Computed values

formula  case  theory  remark  Fermi contact term for ⁶⁹Ga [MHz]  ⁶⁹Ga anisotropic hyperfine parameter b (A∥ = a + 2b) [MHz]
hexagonal GaN  In-for-Ga substitution next to a Ca-for-Ga substitution (InGa–CaGa), charge +1, spin 1, about Cs symmetry, nucleus: Ga with 4 N at 1.93 to 1.95 Å, 4.67 Å from the atom with the most spin, mean of 2 alike  DD-PBE0 on HSE06 geometries  the isotropic part lacks core polarization  -6.88  1.66